Computed values

crystal; space group; case; theory; result
AuCu3-type LaPd3; -; (111) facet; the study of adsorption in BEEF-vdW (on RPBE's structures); "σ_BEEF-vdW(ΔE_ads(O)) 0.23 eV; σ(E_ads) of OOH from the BEEF-vdW ensemble 0.34 eV; σ_BEEF-vdW(ΔE_ads(O) − ΔE_ads(OOH)) 0.21 eV"
Mn2Co21B6; Fm-3m; (111) surface; the study of adsorption in BEEF-vdW (on RPBE's structures); σ_BEEF-vdW(ΔE_ads(O)) 0.21 eV
dysprosium iron carbide (Dy2Fe17C3); R-3m; (11-20) facet; the study of adsorption in BEEF-vdW (on RPBE's structures); "σ_BEEF-vdW(ΔE_ads(O)) 0.39 eV; σ_BEEF-vdW(ΔE_ads(C)) 0.30 eV; σ_BEEF-vdW(ΔE_ads(C) − ΔE_ads(O)) 0.58 eV"
Hf2ZrN2; R-3m; (01-15) surface; the study of adsorption in BEEF-vdW (on RPBE's structures); σ_BEEF-vdW(ΔE_ads(O)) 0.38 eV
Ti3Tc2Ag intermetallic; P4/mmm; (001) facet; the study of adsorption in BEEF-vdW (on RPBE's structures); "σ_BEEF-vdW(ΔE_ads(O)) 0.29 eV; σ(E_ads) of OOH from the BEEF-vdW ensemble 0.32 eV; σ_BEEF-vdW(ΔE_ads(O) − ΔE_ads(OOH)) 0.18 eV"
Mn3Co2RhAs3; Amm2; (131) surface; the study of adsorption in BEEF-vdW (on RPBE's structures); "σ_BEEF-vdW(ΔE_ads(O)) 0.28 eV; σ_BEEF-vdW(ΔE_ads(N)) 0.30 eV; σ_BEEF-vdW(ΔE_ads(N) − ΔE_ads(O)) 0.19 eV"
gallium molybdenum oxide (GaMoO2); P2/c; (100) facet; the study of adsorption in BEEF-vdW (on RPBE's structures); σ_BEEF-vdW(ΔE_ads(O)) 0.20 eV
Hf5ZnSb3; P63/mcm; (10-10) surface; the study of adsorption in BEEF-vdW (on RPBE's structures); σ_BEEF-vdW(ΔE_ads(O)) 0.33 eV
YTl2 intermetallic; Cmmm; (100) facet, slab: large; the study of adsorption in BEEF-vdW (on RPBE's structures); σ_BEEF-vdW(ΔE_ads(O)) 0.41 eV
palladium indium arsenide (Pd4InAs); Pmc21; (001) facet, slab: large; the study of adsorption in BEEF-vdW (on RPBE's structures); "σ_BEEF-vdW(ΔE_ads(O)) 0.18 eV; σ(E_ads) of CO from the BEEF-vdW ensemble 0.13 eV; σ_BEEF-vdW(ΔE_ads(O) − ΔE_ads(CO)) 0.24 eV"
Zr4Co2N; Fd-3m; (111) surface; the study of adsorption in BEEF-vdW (on RPBE's structures); σ_BEEF-vdW(ΔE_ads(O)) 0.24 eV
tantalum boride (TaB); Cmcm; (111) facet; the study of adsorption in BEEF-vdW (on RPBE's structures); σ_BEEF-vdW(ΔE_ads(O)) 0.18 eV
palladium selenide (Pd3Se8); R-3; (10-11) facet; the study of adsorption in BEEF-vdW (on RPBE's structures); "σ_BEEF-vdW(ΔE_ads(O)) 0.09 eV; σ(E_ads) of CO from the BEEF-vdW ensemble 0.19 eV; σ_BEEF-vdW(ΔE_ads(O) − ΔE_ads(CO)) 0.19 eV"
HfTi2 intermetallic; P6/mmm; (10-11) facet, slab: large; the study of adsorption in BEEF-vdW (on RPBE's structures); σ_BEEF-vdW(ΔE_ads(O)) 0.28 eV
La2NF; R-3m; (0001) facet; the study of adsorption in BEEF-vdW (on RPBE's structures); σ_BEEF-vdW(ΔE_ads(O)) 0.40 eV